{"formula": "NiTeO3", "sg": "R-3", "xc": "r²SCAN+U", "bulk modulus [GPa]": 29}
{"formula": "intermetallic Mn3Pd", "sg": "P6_3/mmc", "xc": "r2SCAN meta-GGA", "bulk modulus [GPa]": 103}
{"formula": "SbSI", "sg": "Pnma", "xc": "r2SCAN meta-GGA", "bulk modulus [GPa]": 14}
{"formula": "potassium magnesium hydride K2MgH4", "sg": "I4/mmm", "xc": "r2SCAN meta-GGA", "bulk modulus [GPa]": 24}